DFT results

PdS2Cl6 (P-1), at 3 GPa; rVV10; calculated smallest direct gap: 1.082 eV